## amorphous gallium zinc oxide with an atomic Ga:Zn ratio of 1:2, O atom (bonded to 2 Ga and 1 Zn; 3.79 Å from the defect) at interstitial H (charge -1; as a hydroxyl; nearest metals Zn at 2.3 Å, Zn at 2.4 Å, Zn at 2.4 Å, Zn at 2.7 Å and Ga at 2.9 Å)
HSE06 on r2SCAN geometries results
remark: such values missed their lab check; a learned potential made the glass; it may ionize in a larger cell; metals trap two of the electrons, and in HSE06 such forms are almost never as stable as charge +1; includes a lasting rearrangement of the glass
oxygen-17 quadrupolar coupling C_Q: 4.24 MHz

## a-In–Ga–Zn–O with cation ratio In:Ga:Zn = 1:3:6, O atom (bonded to 1 Ga and 3 Zn; 3.77 Å from the defect) at an O vacancy holding one H (charge +1; as H on metal; the missing O was bonded to 1 Ga and 3 Zn; nearest metals Zn at 1.6 Å, Ga at 2.3 Å, Zn at 2.5 Å, Ga at 3.0 Å and Zn at 3.2 Å)
r2SCAN results
remark: such values missed their lab check; a learned potential made the glass
oxygen-17 quadrupolar coupling C_Q: -3.14 MHz
quadrupolar asymmetry parameter η_Q: 0.49